DFT results

We ran unimolecular rate theory on ωB97M-V//PBE0-D3(BJ) on gaseous Pt(CH3)2(CO)2 (10 Pa in N2 carrier gas at 100 Pa) (remark: this method missed its lab check on main-group rates) and found that its log10 of an upper bound on the total one-step unimolecular decomposition rate in s⁻¹ (100 °C) is -1.1, its log10 of an upper bound on the total one-step unimolecular decomposition rate in s⁻¹ (200 °C) is 2.3, its log10 of an upper bound on the total one-step unimolecular decomposition rate in s⁻¹ (300 °C) is 4.1, its log10 of an upper bound on the total one-step unimolecular decomposition rate in s⁻¹ (400 °C) is 5.1 and its temperature at which an upper bound on the total one-step unimolecular decomposition rate reaches 0.01 s⁻¹ is 85 °C. When gaseous cyclo[C(C(CH3)2)CHCHC(CH2)CHCH] (10 Pa in N2 carrier gas at 100 Pa) is calculated with unimolecular rate theory on CCSD(T)//PBE0-D3(BJ) (remark: the same calculation in ωB97M-V missed its lab check on main-group rates; faster routes may be missing), the log10 of an upper bound on the total one-step unimolecular decomposition rate in s⁻¹ (100 °C) is -23.7, the log10 of an upper bound on the total one-step unimolecular decomposition rate in s⁻¹ (200 °C) is -15.1, the log10 of an upper bound on the total one-step unimolecular decomposition rate in s⁻¹ (300 °C) is -9.4, the log10 of an upper bound on the total one-step unimolecular decomposition rate in s⁻¹ (400 °C) is -5.5 and the temperature at which an upper bound on the total one-step unimolecular decomposition rate reaches 0.01 s⁻¹ is 520 °C. When gaseous CH3N(CH3)CCH (10 Pa in N2 carrier gas at 100 Pa) is calculated with unimolecular rate theory on ωB97M-V//PBE0-D3(BJ) (remark: this method missed its lab check on main-group rates; faster routes may be missing), the log10 of an upper bound on the total one-step unimolecular decomposition rate in s⁻¹ (100 °C) is -20.3, the log10 of an upper bound on the total one-step unimolecular decomposition rate in s⁻¹ (200 °C) is -12.0, the log10 of an upper bound on the total one-step unimolecular decomposition rate in s⁻¹ (300 °C) is -6.6, the log10 of an upper bound on the total one-step unimolecular decomposition rate in s⁻¹ (400 °C) is -3.0 and the temperature at which an upper bound on the total one-step unimolecular decomposition rate reaches 0.01 s⁻¹ is 435 °C. We ran unimolecular rate theory on PBE0-D3(BJ) on gaseous MoOI2 (10 Pa in N2 carrier gas at 100 Pa) (remark: the same calculation in ωB97M-V missed its lab check on main-group rates) and found that its log10 of an upper bound on the total one-step unimolecular decomposition rate in s⁻¹ (100 °C) is -28.5, its log10 of an upper bound on the total one-step unimolecular decomposition rate in s⁻¹ (200 °C) is -20.0, its log10 of an upper bound on the total one-step unimolecular decomposition rate in s⁻¹ (300 °C) is -14.5 and its log10 of an upper bound on the total one-step unimolecular decomposition rate in s⁻¹ (400 °C) is -10.7. We ran unimolecular rate theory on ωB97M-V//PBE0-D3(BJ) on gaseous CH2CCHCCH (10 Pa in N2 carrier gas at 100 Pa) (remark: this method missed its lab check on main-group rates; faster routes may be missing) and found that its log10 of an upper bound on the total one-step unimolecular decomposition rate in s⁻¹ (100 °C) is -32.7, its log10 of an upper bound on the total one-step unimolecular decomposition rate in s⁻¹ (200 °C) is -22.2, its log10 of an upper bound on the total one-step unimolecular decomposition rate in s⁻¹ (300 °C) is -15.4, its log10 of an upper bound on the total one-step unimolecular decomposition rate in s⁻¹ (400 °C) is -10.6 and its temperature at which an upper bound on the total one-step unimolecular decomposition rate reaches 0.01 s⁻¹ is 700 °C. We ran unimolecular rate theory on r²SCAN-D4//PBE0-D3(BJ) on gaseous AlH2(MeCp) (10 Pa in N2 carrier gas at 100 Pa) (remark: the same calculation in ωB97M-V missed its lab check on main-group rates) and found that its log10 of an upper bound on the total one-step unimolecular decomposition rate in s⁻¹ (100 °C) is -12.3, its log10 of an upper bound on the total one-step unimolecular decomposition rate in s⁻¹ (200 °C) is -6.7, its log10 of an upper bound on the total one-step unimolecular decomposition rate in s⁻¹ (300 °C) is -3.3, its log10 of an upper bound on the total one-step unimolecular decomposition rate in s⁻¹ (400 °C) is -0.8 and its temperature at which an upper bound on the total one-step unimolecular decomposition rate reaches 0.01 s⁻¹ is 345 °C. We ran unimolecular rate theory on PBE0-D3(BJ) on gaseous CHCCHCHCCH (10 Pa in N2 carrier gas at 100 Pa) (remark: the same calculation in ωB97M-V missed its lab check on main-group rates; faster routes may be missing) and found that its log10 of an upper bound on the total one-step unimolecular decomposition rate in s⁻¹ (100 °C) is -39.0, its log10 of an upper bound on the total one-step unimolecular decomposition rate in s⁻¹ (200 °C) is -27.0, its log10 of an upper bound on the total one-step unimolecular decomposition rate in s⁻¹ (300 °C) is -19.1, its log10 of an upper bound on the total one-step unimolecular decomposition rate in s⁻¹ (400 °C) is -13.6 and its temperature at which an upper bound on the total one-step unimolecular decomposition rate reaches 0.01 s⁻¹ is 790 °C. We ran unimolecular rate theory on ωB97M(2)//PBE0-D3(BJ) on gaseous TiF4 (10 Pa in N2 carrier gas at 100 Pa) (remark: the same calculation in ωB97M-V missed its lab check on main-group rates) and found that its log10 of an upper bound on the total one-step unimolecular decomposition rate in s⁻¹ (100 °C) is -59.6, its log10 of an upper bound on the total one-step unimolecular decomposition rate in s⁻¹ (200 °C) is -43.5, its log10 of an upper bound on the total one-step unimolecular decomposition rate in s⁻¹ (300 °C) is -33.2 and its log10 of an upper bound on the total one-step unimolecular decomposition rate in s⁻¹ (400 °C) is -26.0. When gaseous MoOCl (10 Pa in N2 carrier gas at 100 Pa) is calculated with unimolecular rate theory on CCSD(T)//PBE0-D3(BJ) (remark: the same calculation in ωB97M-V missed its lab check on main-group rates), the log10 of an upper bound on the total one-step unimolecular decomposition rate in s⁻¹ (100 °C) is -54.1, the log10 of an upper bound on the total one-step unimolecular decomposition rate in s⁻¹ (200 °C) is -40.7, the log10 of an upper bound on the total one-step unimolecular decomposition rate in s⁻¹ (300 °C) is -31.9 and the log10 of an upper bound on the total one-step unimolecular decomposition rate in s⁻¹ (400 °C) is -25.8. We ran unimolecular rate theory on ωB97M-V//PBE0-D3(BJ) on gaseous CH2CHC(O)CHCHCCH (10 Pa in 100 Pa of N2) (remark: this method missed its lab check on main-group rates; faster routes may be missing) and found that its log10 of an upper bound on the total one-step unimolecular decomposition rate in s⁻¹ (100 °C) is -30.4, its log10 of an upper bound on the total one-step unimolecular decomposition rate in s⁻¹ (200 °C) is -19.7, its log10 of an upper bound on the total one-step unimolecular decomposition rate in s⁻¹ (300 °C) is -12.7, its log10 of an upper bound on the total one-step unimolecular decomposition rate in s⁻¹ (400 °C) is -7.8 and its temperature at which an upper bound on the total one-step unimolecular decomposition rate reaches 0.01 s⁻¹ is 575 °C. We ran unimolecular rate theory on ωB97M-V//PBE0-D3(BJ) on gaseous Rh(CH2CHCH2)(CO)2 (10 Pa in 100 Pa of N2) (remark: this method missed its lab check on main-group rates) and found that its log10 of an upper bound on the total one-step unimolecular decomposition rate in s⁻¹ (100 °C) is -6.5, its log10 of an upper bound on the total one-step unimolecular decomposition rate in s⁻¹ (200 °C) is -1.3, its log10 of an upper bound on the total one-step unimolecular decomposition rate in s⁻¹ (300 °C) is 1.8, its log10 of an upper bound on the total one-step unimolecular decomposition rate in s⁻¹ (400 °C) is 3.7 and its temperature at which an upper bound on the total one-step unimolecular decomposition rate reaches 0.01 s⁻¹ is 185 °C. When gaseous WH2Cp2 (10 Pa in 100 Pa of N2) is calculated with unimolecular rate theory on PBE0-D3(BJ) (remark: the same calculation in ωB97M-V missed its lab check on main-group rates; the fastest channel needs a change of spin, so may be far slower), the log10 of an upper bound on the total one-step unimolecular decomposition rate in s⁻¹ (100 °C) is -6.0, the log10 of an upper bound on the total one-step unimolecular decomposition rate in s⁻¹ (200 °C) is -0.8, the log10 of an upper bound on the total one-step unimolecular decomposition rate in s⁻¹ (300 °C) is 2.5, the log10 of an upper bound on the total one-step unimolecular decomposition rate in s⁻¹ (400 °C) is 4.8 and the temperature at which an upper bound on the total one-step unimolecular decomposition rate reaches 0.01 s⁻¹ is 175 °C. When gaseous CH3CH2C(O)CHCHCCH (10 Pa in N2 carrier gas at 100 Pa) is calculated with unimolecular rate theory on PBE0-D3(BJ) (remark: the same calculation in ωB97M-V missed its lab check on main-group rates; faster routes may be missing), the log10 of an upper bound on the total one-step unimolecular decomposition rate in s⁻¹ (100 °C) is -21.2, the log10 of an upper bound on the total one-step unimolecular decomposition rate in s⁻¹ (200 °C) is -12.3, the log10 of an upper bound on the total one-step unimolecular decomposition rate in s⁻¹ (300 °C) is -6.5, the log10 of an upper bound on the total one-step unimolecular decomposition rate in s⁻¹ (400 °C) is -2.5 and the temperature at which an upper bound on the total one-step unimolecular decomposition rate reaches 0.01 s⁻¹ is 415 °C. When gaseous Mo(CO)6 (10 Pa in 100 Pa of N2) is calculated with unimolecular rate theory on r²SCAN-D4//PBE0-D3(BJ) (remark: the same calculation in ωB97M-V missed its lab check on main-group rates), the log10 of an upper bound on the total one-step unimolecular decomposition rate in s⁻¹ (100 °C) is -5.1, the log10 of an upper bound on the total one-step unimolecular decomposition rate in s⁻¹ (200 °C) is 0.0, the log10 of an upper bound on the total one-step unimolecular decomposition rate in s⁻¹ (300 °C) is 3.2, the log10 of an upper bound on the total one-step unimolecular decomposition rate in s⁻¹ (400 °C) is 5.1 and the temperature at which an upper bound on the total one-step unimolecular decomposition rate reaches 0.01 s⁻¹ is 155 °C. When gaseous CH3I (10 Pa in 100 Pa of N2) is calculated with unimolecular rate theory on r²SCAN-D4//PBE0-D3(BJ) (remark: the same calculation in ωB97M-V missed its lab check on main-group rates), the log10 of an upper bound on the total one-step unimolecular decomposition rate in s⁻¹ (100 °C) is -18.0, the log10 of an upper bound on the total one-step unimolecular decomposition rate in s⁻¹ (200 °C) is -11.9, the log10 of an upper bound on the total one-step unimolecular decomposition rate in s⁻¹ (300 °C) is -7.9, the log10 of an upper bound on the total one-step unimolecular decomposition rate in s⁻¹ (400 °C) is -5.1 and the temperature at which an upper bound on the total one-step unimolecular decomposition rate reaches 0.01 s⁻¹ is 565 °C. When gaseous (CH3)2NNH2 (10 Pa in 100 Pa of N2) is calculated with unimolecular rate theory on CCSD(T)//PBE0-D3(BJ) (remark: the same calculation in ωB97M-V missed its lab check on main-group rates), the log10 of an upper bound on the total one-step unimolecular decomposition rate in s⁻¹ (100 °C) is -16.8, the log10 of an upper bound on the total one-step unimolecular decomposition rate in s⁻¹ (200 °C) is -9.4, the log10 of an upper bound on the total one-step unimolecular decomposition rate in s⁻¹ (300 °C) is -4.7, the log10 of an upper bound on the total one-step unimolecular decomposition rate in s⁻¹ (400 °C) is -1.6 and the temperature at which an upper bound on the total one-step unimolecular decomposition rate reaches 0.01 s⁻¹ is 385 °C. We ran unimolecular rate theory on r²SCAN-D4//PBE0-D3(BJ) on gaseous TiCl4 (10 Pa in N2 carrier gas at 100 Pa) (remark: the same calculation in ωB97M-V missed its lab check on main-group rates) and found that its log10 of an upper bound on the total one-step unimolecular decomposition rate in s⁻¹ (100 °C) is -39.2, its log10 of an upper bound on the total one-step unimolecular decomposition rate in s⁻¹ (200 °C) is -27.6, its log10 of an upper bound on the total one-step unimolecular decomposition rate in s⁻¹ (300 °C) is -20.2 and its log10 of an upper bound on the total one-step unimolecular decomposition rate in s⁻¹ (400 °C) is -15.1. We ran unimolecular rate theory on PBE0-D3(BJ) on gaseous WOBr2 (10 Pa in N2 carrier gas at 100 Pa) (remark: the same calculation in ωB97M-V missed its lab check on main-group rates; a ground state's spin is unsure) and found that its log10 of an upper bound on the total one-step unimolecular decomposition rate in s⁻¹ (100 °C) is -40.0, its log10 of an upper bound on the total one-step unimolecular decomposition rate in s⁻¹ (200 °C) is -28.9, its log10 of an upper bound on the total one-step unimolecular decomposition rate in s⁻¹ (300 °C) is -21.7 and its log10 of an upper bound on the total one-step unimolecular decomposition rate in s⁻¹ (400 °C) is -16.8.